## monoclinic TaTiCo4Al10 in C2/m, no. 12
LDA results
remark: doubtful: it includes the strain energy of another functional's geometry
energy relative to the composition-weighted average of TiCo2Al5 and TaCo2Al5 in their P2/m forms: 0.534 meV/atom